r2SCAN run on cubic double perovskite Ba₂ZnReO₆, Pb_Ba center, 1 out of 8 finished: lattice constant a = 8.085 Å, mean distance from the doped site to its 12 nearest neighbours = 2.840 Å, change in volume per atom = -0.561 %
r2SCAN run on Fe3Ni (space group P2/m), Co substituting for Fe (8-fold site), 8.33% Co finished: lattice constant a = 2.461 Å, lattice constant b = 4.014 Å, lattice constant c = 4.717 Å, mean distance from the doped site to its 8 nearest neighbours = 2.451 Å, change in volume per atom = -0.309 %
PET-MAD-S 1.6 (machine-learned potential) run on tetragonal N1 Ti1 W1 (space group No. 109) finished: energy of formation = -0.85 eV/atom
PET-OMat-S (machine-learned potential) run on monoclinic Ag1 B1 S2 (space group No. 4) (remark: without LO-TO splitting) finished: top optical phonon = 891 cm-1
r2SCAN run on tetragonal Au5 Ti3 (space group No. 123), (110) facet, d_slab = 4.8 Å finished: mean distance to the nearest neighbour = 2.725 Å, distance between the film's outermost nuclei = 2.908 Å, shortest distance between two atoms = 2.698 Å
r2SCAN run on ZrFe6Ge6 (space group P6/mmm), (10-11) surface, 7.6 Å film (remark: not the ground state) finished: calculated band gap = 0.00 eV
EAM (force field) run on monoclinic Co5 Pt2 (space group No. 12), (001) facet, d_slab = 17.1 Å finished: surface energy = 2.67 J/m2
PBEsol run on tetragonal Au1 Pt5 (space group No. 123) finished: volume = 15.3 Å³/atom
optPBE-vdW run on Sn2Ge3 (space group C2/m), B substituting for Ge (site 2 of 3), 1 in 18 finished: density of states within about 0.4 eV of the Fermi level = 0.129 states/eV per atom
OFR2 run on orthorhombic Ca1 Ga5 Pd1 Pt1 (space group No. 44) (remark: doubtful: it includes the strain energy of another functional's geometry) finished: energy of formation = -0.57 eV/atom
r2SCAN+rVV10 run on Nb3Mn8Si (space group P3m1) (remark: doubtful) finished: density of states within about 0.4 eV of the Fermi level = 0.926 states/eV per atom, spin polarisation near the Fermi level = -7.47 %, largest spin moment on one atom = 2.635 μB
r2SCAN run on trigonal Ag2 Co5 Ni3 (space group No. 156), Rh_Co center (site 5 of 5), x_Rh = 6.67% finished: density of states within about 0.4 eV of the Fermi level = 0.759 states/eV per atom, spin polarisation near the Fermi level = -64.02 %, net spin moment of the cell = 33.71 μB, largest spin moment on one atom = 2.034 μB
r2SCAN run on monoclinic La1 Na2 Sb1 Te4 (space group No. 10) (remark: doubtful) finished: mean electron mass = 0.25 m_e
optB86b-vdW run on trigonal Ge7 V10 (space group No. 162) finished: density of states within about 0.4 eV of the Fermi level = 0.815 states/eV per atom
HSE06 run on tetragonal Cd2 Hg1 Mg1 S4 (space group No. 121), Cu_Mg center, 1 out of 4 (remark: doubtful: differences from other cells or methods may come from unequal k-meshes, smearings or other settings) finished: calculated widest gap near the Fermi level = 1.348 eV, net spin moment of the cell = 1 μB, largest spin moment on one atom = 0.324 μB
r2SCAN+SOC run on trigonal Au1 Ir1 Rh1 Zn3 Zr3 (space group No. 143), Cd_Zn center, 1 out of 9 (remark: doubtful: it includes the strain energy of another functional's geometry) finished: substitution energy = 0.54 eV